TiPtSe2Te2 (P-3m1), at 2 GPa | rev-vdW-DF2 | lattice constant a 3.790 Å | lattice constant c 11.12 Å | density 7.876 g/cm³ | mean distance to the nearest neighbour 2.637 Å | shortest distance from Te to its first shell of neighbours 2.658 Å | longest distance from Te to its first shell of neighbours 2.658 Å
Pb2TiSnO6 (lead titanium tin oxide) (P4mm, tetragonal), uniaxially strained by -0.5% along [001] | PBEsol | lattice constant a 3.998 Å | lattice constant c 8.134 Å | density 8.645 g/cm³ | mean distance to the nearest neighbour 2.081 Å | shortest distance from O to its first shell of neighbours 1.819 Å | longest distance from O to its first shell of neighbours 2.083 Å
LaLuAl2O6 (R32), +1.2% biaxial strain in the (0001) plane | r2SCAN | lattice constant a 5.367 Å | lattice constant c 12.79 Å | density 7.243 g/cm³ | mean distance to the nearest neighbour 1.994 Å | shortest distance from O to its first shell of neighbours 1.898 Å | longest distance from O to its first shell of neighbours 1.931 Å
CHfSiO6 (P1), +2% biaxial strain in the (100) plane | PBEsol | lattice constant a 4.286 Å | lattice constant b 5.135 Å | lattice constant c 5.365 Å | density 4.798 g/cm³ | mean distance to the nearest neighbour 1.526 Å | shortest distance from C to its first shell of neighbours 1.330 Å